## MgHgTe2 [Pmn21], +1.5% uniaxial strain along [010]
DFT-PBEsol results
average electron effective mass: 0.07 m_e

## WSe2 [P-6m2], -1.5% biaxial strain in the (0001) plane
GFN1-xTB (tight binding) results
remark: doubtful: it relaxed to a cell whose proportions differ from the given one's by over 8%
average electron effective mass: 0.53 m_e

## ordered In2S2Te0.5Se0.5 [Cm]
r²SCAN+D3(BJ) results
average electron effective mass: 0.39 m_e

## PbHg2Zn3Se6 [Pmm2]
GLLB-SC results
average electron effective mass: 0.13 m_e

## WO3 [P-421m], +1.5% biaxial strain in the (110) plane, other dimensions held
DFT-r2SCAN results
remark: doubtful
average electron effective mass: 0.39 m_e
measured: unstrained WO3 (P21/c): electron mass = 0.9 m_e (298 K, approximate value)

## Cs3RhF6 [R-3]
GAM results
remark: doubtful
average electron effective mass: 3.02 m_e

## cytosine monohydrate (C4H7N3O2) [P21/c]
r²SCAN+rVV10 results
remark: doubtful
average electron effective mass: 7.45 m_e

## Pb5CdSeTe5 [P3m1], on the lattice of Pb5ZnSeTe5
DFT-HSE06 results
average electron effective mass: 0.19 m_e

## SiO2 [P212121], +2% biaxial strain in the (010) plane
GLLB-SC results
average electron effective mass: 0.59 m_e
measured: SiO2 (amorphous): electron mass = 0.5 m_e (film, tunnelling effective mass, thermally grown thin oxide, Fowler-Nordheim tunnelling)

## Mg3Cd2ZnSe6 [P-4m2]
GLLB-SC results
average electron effective mass: 0.18 m_e

## Cu2ZnSiS4 [Pc]
DFT-PBEsol results
average electron effective mass: 0.20 m_e

## CsKReBr6 [F-43m]
DFT-HSE06 results
remark: not the ground state; doubtful
average electron effective mass: 1.27 m_e

## wurtzite ZnSe [P63mc], -3% uniaxial strain along [11-20]
DFT (LDA) results
average electron effective mass: 0.09 m_e
measured: unstrained ZnSe (phase not stated): electron mass = 0.17 m_e (300 K, zincblende and wurtzite not distinguished)

## BaSrLaTaO6 [Cm]
DFT-r2SCAN results
average electron effective mass: 0.90 m_e

## ordered Zn0.8Hg0.2Se0.2Te0.8 [P1], +0.8% biaxial strain in the (001) plane
DFT-PBEsol results
average electron effective mass: 0.06 m_e

## Na2AgTlF6 [R3], at 2.5 GPa
DFT-HSE06 results
average electron effective mass: 0.60 m_e